Computed values

orthorhombic germanium monoselenide, interstitial phosphorus; r2SCAN+rVV10 (remark: this charge state isn't settled); d_min(P–Se), q = +3: 2.19 Å; d_min(P–Se), q = +2: 2.20 Å; d_min(P–Se), q = -1: 2.18 Å